Simulation summary

We ran r2SCAN meta-GGA on In9Cu2La3 (Immm, orthorhombic) and found that its reflectivity (450 nm) is 57 %, its reflectivity (550 nm) is 58 %, its reflectivity (633 nm) is 59 % and its reflectivity (650 nm) is 60 %. When La2TeF4 (R-3m, rhombohedral) is calculated with r2SCAN meta-GGA, the effective mass of electrons is 5.50 m_0. When OsInBaO6 (P312, trigonal) is calculated with r2SCAN meta-GGA, the average Bader charge of Ba is 1.71 e, the average Bader charge of In is 1.98 e, the average Bader charge of Os is 2.77 e and the average Bader charge of O is -1.08 e. We ran r2SCAN + spin-orbit coupling on Heusler Co2MnSi (Fm-3m) and found that its orbital moment of Co for a-axis magnetisation is 0.020 μ_B and its orbital moment of Mn for a-axis magnetisation is 0.010 μ_B. We ran r2SCAN meta-GGA on In3Au5Ba2 (P-4m2, tetragonal) and found that its NN Au–In separation is 2.69 Å, its first-neighbor distance r(Au–Au) is 2.82 Å, its first-neighbor distance r(In–In) is 2.86 Å and its NN Ba–Au separation is 3.49 Å. We ran r2SCAN meta-GGA on Ho3NSe3 (C2/c, monoclinic) and found that its elastic constant C46 is -0.6 GPa. We ran r2SCAN meta-GGA on GaSc4SiN2 (P-6m2, hexagonal) and found that its free-carrier plasma frequency is 3.89 eV, its rms Fermi velocity ⟨v_F²⟩^(1/2) is 4.60 ×10⁵ m/s, its ρλ is 15.8 ×10⁻¹⁶ Ω m², its min. plasma freq. is 1.29 eV, its ωp,max is 4.68 eV and its ρ0λ along the best axis is 11.1 ×10⁻¹⁶ Ω m². When PtRu (R-3m, rhombohedral) is calculated with r2SCAN meta-GGA (remark: metallic, and in good metals electrons carry most of the heat), the K/μ is 2.28, the longitudinal acoustic velocity is 5.21 km/s, the shear-wave speed cs is 2.74 km/s, the mean acoustic wave velocity is 3.06 km/s, the Debye characteristic temperature is 375 K and the minimum lattice thermal conductivity is 1.0 W/(m·K). When Tl2KBSe3 (P2_1/m, monoclinic) is calculated with r2SCAN+rVV10, the V/N is 27.4 Å³ per atom. When CuCr2PaO8 (I-4m2) is calculated with r2SCAN+U, the electron eff. mass (ab plane) is 3.5 m_0 and the c-axis electron effective mass is 0.91 m_0. We ran r2SCAN meta-GGA on AuHf2ScN (P4/mmm, tetragonal) and found that its shear modulus μ is 108 GPa, its Young's modulus of elasticity is 268 GPa, its Poisson coefficient is 0.24, its theoretical density is 12.2 g/cm3, its bulk modulus −V(∂P/∂V) is 169 GPa and its universal anisotropy index A^U is 0.13. We ran r2SCAN+rVV10 shifted to the HSE06 gap on C22H24O8 (P-1) and found that its refractive index at 589 nm in a direction 43° from the b axis is 1.55, its index of refraction at 589 nm along a principal axis tilted 40° from a is 1.85 and its principal refractive index at 589 nm (axis inclined 34° to c) is 1.88. We ran r2SCAN meta-GGA on MnNiGa2 (P4/mmm) and found that its free-carrier plasma frequency is 5.58 eV, its rms Fermi velocity ⟨v_F²⟩^(1/2) is 5.91 ×10⁵ m/s, its ρλ is 10.3 ×10⁻¹⁶ Ω m², its min. plasma freq. is 5.02 eV, its ωp,max is 6.57 eV and its ρ0λ along the best axis is 9.38 ×10⁻¹⁶ Ω m². We ran r2SCAN meta-GGA on Li2ThAs2O8 (P2_1/c, monoclinic) and found that its shear modulus μ is 34.1 GPa, its Young's modulus of elasticity is 87.5 GPa, its Poisson coefficient is 0.28, its theoretical density is 5.14 g/cm3, its bulk modulus −V(∂P/∂V) is 65.1 GPa and its universal anisotropy index A^U is 0.85. When V2NiPd9 (P4/mmm) is calculated with r2SCAN meta-GGA, the PDOS(EF) of vanadium 3d orbitals per eV per atom of V is 1.94, the PDOS(EF) of nickel 3d orbitals per eV per atom of Ni is 1.29 and the PDOS(EF) of palladium 4d orbitals per eV per atom of Pd is 0.80. When BaCaPt10 (Pmmm) is calculated with r2SCAN meta-GGA, the formation enthalpy is -0.57 eV atom⁻¹.